{"compound": "SnSi9C2", "space_group": "Cm", "method": "DFT (PBE)", "electronic density of states near the Fermi level (within about 0.4 eV) [states/eV per atom]": 0.121}